DFT results

Q: What does HSE06 on r2SCAN geometries give for an In atom (neighbours O at 2.11, 2.14, 2.16, 2.20 and 2.27 Å; nearest metal In at 3.22 Å; 4.95 Å from the defect) at an O vacancy (charge +1; the missing O was bonded to 1 In, 1 Ga and 2 Zn; nearest metals Ga at 1.9 Å, Zn at 2.2 Å, Zn at 2.3 Å, In at 2.4 Å and Zn at 3.3 Å) in amorphous InGaZnO4 (remark: a learned potential made the glass; it may ionize in a larger cell; this form is never the stable one in HSE06)?
A: The s-projected atomic spin population (PAW sphere) is 0.006 electrons, the p-electron spin moment of the atom within its PAW sphere is 0.002 electrons and the d-orbital spin population in the atom's PAW sphere is 0.000 electrons.